At the DFT-HSE06 level, a substitutional rhenium impurity at the silicon site in α-quartz SiO2 (charge -1, spin 2, about C2 symmetry, nucleus: O with 1 Si at 1.58 Å and 1 Re at 1.97 Å, 1.97 Å from the atom with the most spin, mean of 2 alike) (remark: the ground state is unsure) shows an oxygen-17 hyperfine interaction tensor eigenvalue closest to zero of 0.55 MHz, a ¹⁷O principal hyperfine coupling constant (middle by magnitude) of -4.60 MHz, a ¹⁷O HFC principal value Aii (greatest in magnitude) of -9.38 MHz and a core-polarization contribution to the ¹⁷O isotropic hyperfine coupling constant of 3.43 MHz.